DFT results

## ferroelectric orthorhombic hafnia, nearest-neighbor V_O–V_O pair, charge -1, spin 1/2, on the O site with 4 Hf at a mean 2.18 Å and the O site with 4 Hf at a mean 2.18 Å, about C1 symmetry, nucleus: Hf with 6 O at 2.04 to 2.23 Å, 3.84 Å from the atom with the most spin
HSE results
remark: hardly checked against measurements for such a metal; this charge is never the stable one; the electron may be partly the host's own; the orbital term is left out, and may be large; the isotropic part lacks core polarization
isotropic hyperfine coupling constant of ¹⁷⁷Hf: 66.0 MHz
b(¹⁷⁷Hf) in A∥ = a + 2b: 5.50 MHz